First-principles data

Sc3Ir2Au in P4/mmm by r²SCAN → ħω_p 4.79 eV, root-mean-square Fermi velocity 6.46 ×10⁵ m/s, product of resistivity and mean free path 14.6 ×10⁻¹⁶ Ω m², smallest principal plasma frequency 4.12 eV, plasma frequency along the direction where it is highest 5.90 eV, resistivity–mean free path product along the best axis 9.69 ×10⁻¹⁶ Ω m²
La4SnSbO in Cmcm by r2SCAN+rVV10 → saturation magnetisation μ_0M_s 0.12 T, DOS spin polarization at EF 27 %
C6H14N4S2 in #2 by r2SCAN+rVV10 shifted to the HSE06 gap → lowest photon energy with direct absorption coefficient α_dir ≥ 1 μm⁻¹ 5.60 eV, calculated onset energy in excess of the band gap Eg 0.03 eV, lowest photon energy with direct absorption coefficient α_dir ≥ 10 μm⁻¹ 5.82 eV, absorption coefficient at 589 nm from direct transitions 0.00 per μm, photovoltaic efficiency limit of a 0.5 μm film from direct optical transitions 0.0 %
C14H18N4O4 in P21/c by r2SCAN+rVV10 → first-neighbor distance r(H–N) 1.03 Å, first-neighbor distance r(C–H) 1.08 Å, first-neighbor distance r(C–O) 1.26 Å, first-neighbor distance r(C–N) 1.33 Å, C–C nearest-neighbor distance 1.39 Å
NaFeCmWO6 in #4 by r2SCAN+U → b-axis hole effective mass 24 m₀
LiTl2CuTe2 in Ibam by r2SCAN+rVV10 → average Li Bader charge 0.87 e, average Tl Bader charge 0.41 e, average Cu Bader charge 0.22 e, average Te Bader charge -0.96 e
HoRhSn in #189 by r²SCAN → ρλ along the worst axis 28.9 ×10⁻¹⁶ Ω m²
Nb3AlB4 in Pmmm by r²SCAN → unscreened free-carrier plasma energy ħω_p 4.54 eV, minimum unscreened plasma energy over polarizations 2.98 eV, position of the lowest plasmon resonance 21.90 eV, solar absorptance at zero transmittance 44 %, luminous transmittance T_lum for a 10 nm thin film 20 %, width of the photon-energy range with hyperbolic dispersion 0.00 eV